Computed values

DFT (r2SCAN) gives AuCu$_2$Li [I-4m2] (+2.4% equibiaxial strain in (110)) a relative change in the (110) interplanar spacing of -1.554 %.

r2SCAN+D3(BJ) gives copper(II) metaarsenite [P4$_2$/mbc] (-0.75% equibiaxial strain in (110)) a relative change in the (110) interplanar spacing of 0.335 %.

DFT (r2SCAN) predicts that CoNi$_6$Sb [P4/mmm] (-0.5% equibiaxial strain in (110)) has a relative change in the (110) interplanar spacing of 0.425 %.

DFT (r2SCAN) gives Nb$_5$Ag$_2$ [I4/mmm] (-2.4% equibiaxial strain in (110)) a relative change in the (110) interplanar spacing of 2.392 %.

DFT (r2SCAN) predicts that HfTiCu [P4/nmm] (+0.75% equibiaxial strain in (110)) has a relative change in the (110) interplanar spacing of -0.737 %.

DFT (PBEsol) predicts that TmMn$_2$Ge$_2$ [I4/mmm] (-1.5% equibiaxial strain in (110)) has a relative change in the (110) interplanar spacing of 0.814 %.

DFT (r2SCAN) gives YScAu2Cd2 [P4/mmm] (+3% biaxial strain in the (110) plane) a relative change in the (110) interplanar spacing of -1.996 %.

DFT (PBEsol) predicts that MnIr$_2$Al$_3$ [P4/mmm] (-3.6% equibiaxial strain in (110)) has a relative change in the (110) interplanar spacing of 2.515 %.